cadmium selenide (P6₃mc, no. 186), wurtzite structure, in tension along [10-10], other stresses relaxed by DFT-r2SCAN -> distance between the Cd-Se neighbours that the load stretches most (at 21.2% tensile strain) 3.062 Å, distance between the Cd-Se neighbours that the load stretches most (at 22.5% tensile strain) 3.587 Å